Simulation summary

| Formula | Case | Method | Remark | Binding energy (positive if bound) relative to interstitial H 6.2 Å into the orthorhombic Hf0.5Zr0.5O2 (Fermi level at the VBM of orthorhombic Hf0.5Zr0.5O2) [eV] | Binding energy (positive if bound) relative to interstitial H 6.2 Å into the orthorhombic Hf0.5Zr0.5O2 (Fermi level at mid-gap of orthorhombic Hf0.5Zr0.5O2) [eV] |
|---|---|---|---|---|---|
| an O vacancy with added H near the interface of orthorhombic Hf0.5Zr0.5O2(100) on amorphous SiO2 | 1.8 Å into the orthorhombic Hf0.5Zr0.5O2 from interface 2 | r²SCAN | one site in one model; the passivant doesn't stay bonded at the defect; its depth differs with its charge; not checked against measurements | 0.91 | 0.91 |